Computed values

AlB2-type TaB2 (P6/mmm) by PET-OMat-S (machine-learned potential) (remark: without LO-TO splitting) → top optical phonon 776 cm⁻¹
Al1 Ga1 P2 (P3m1), keeping the GaAlAs2 lattice by DFT-LDA (remark: without LO-TO splitting) → top optical phonon 386 cm⁻¹
In1 N2 Sc1 (P4/mmm) by DFT (PBEsol) (remark: without LO-TO splitting) → top optical phonon 507 cm⁻¹
Ca2 Na1 O10 Ta3 (P4/mmm) by MACE-MPA-0 (machine-learned potential) (remark: without LO-TO splitting) → top optical phonon 919 cm⁻¹
Al1 Ga1 In1 P3 (P3m1), under +3% shear between [0001] and [11-20] by DFT (PBE) (remark: without LO-TO splitting) → top optical phonon 421 cm⁻¹
Hf1 S4 Sn1 (I4_1/a) by PET-OMat-S (machine-learned potential) (remark: without LO-TO splitting) → top optical phonon 371 cm⁻¹
Ga1 La2 O6 Sc1 (P2_1/c) by MACE-MPA-0 (machine-learned potential) (remark: without LO-TO splitting) → top optical phonon 632 cm⁻¹
B12 Pb1 Sn1 (P4/mmm) by PET-MAD-S 1.6 (machine-learned potential) (remark: without LO-TO splitting) → top optical phonon 1274 cm⁻¹